ordered RuPSe0.5S0.5 in #2, ordered P-1 structure with 57% unlike-atom pairs by OFR2 (remark: doubtful: it includes the strain energy of another functional's geometry) -> total energy minus that of the P-1 configuration in which 36% of pairs are unlike 4.294 meV per atom